DFT results

compound	symmetry	system	functional	result
antiperovskite GaCr$_3$N	-	-	TPSS	density of states within about 0.2 eV of the Fermi level 1.010 states/eV per atom
Sn$_2$Cu$_3$Ni$_3$	R$\bar{3}$m	-	LAK	density of states within about 0.2 eV of the Fermi level 0.413 states/eV per atom
FeSiAs	F$\bar{4}$3m	-	DFT (LDA)	density of states within about 0.2 eV of the Fermi level 0.677 states/eV per atom; mean Fermi velocity 3.885 10⁵ m/s
Ga$_2$In$_2$SeTe$_3$	Pmm2	P = 4.5 GPa	DFT-r2SCAN	density of states within about 0.2 eV of the Fermi level 0.366 states/eV per atom
Zr$_2$CS MAX phase	P6$_3$/mmc	-	DFT-PBEsol	density of states within about 0.2 eV of the Fermi level 0.194 states/eV per atom
RuCuBaYO$_5$	P4mm	biaxially strained by +0.8% in the (001) plane	DFT-PBEsol	density of states within about 0.2 eV of the Fermi level 0.430 states/eV per atom; spin polarisation near the Fermi level 0.27 %; energy relative to the unstrained cell 2.019 meV/atom; mean in-plane stress, positive in tension 3.346 GPa
hexagonal MgCuO₂	P6̄m2	-	DFT (LDA)	density of states within about 0.2 eV of the Fermi level 0.380 states/eV per atom; mean Fermi velocity 3.306 10⁵ m/s; spin polarisation near the Fermi level 6.81 %
Bi2RuAlO6	R-3	-	DFT-r2SCAN	density of states within about 0.2 eV of the Fermi level 0.401 states/eV per atom; spin polarisation near the Fermi level -99.85 %; largest spin moment on one atom 0.764 μB
CoNiCu	P3m1	-	DFT-r2SCAN	density of states within about 0.2 eV of the Fermi level 0.926 states/eV per atom; mean Fermi velocity 3.453 10⁵ m/s; spin polarisation near the Fermi level -69.35 %; largest spin moment on one atom 1.896 μB
WMoN3F3	Cm	+1.2% biaxial strain in the (100) plane	DFT-PBEsol	density of states within about 0.2 eV of the Fermi level 0.387 states/eV per atom; energy relative to the unstrained cell 2.989 meV/atom; mean in-plane stress, positive in tension 2.991 GPa
NbTa$_2$HfN$_4$	Cmmm	P = 6 GPa	DFT-PBEsol	density of states within about 0.2 eV of the Fermi level 0.375 states/eV per atom
RhNb	P4/mmm	-	optB88-vdW	density of states within about 0.2 eV of the Fermi level 0.860 states/eV per atom; mean Fermi velocity 5.955 10⁵ m/s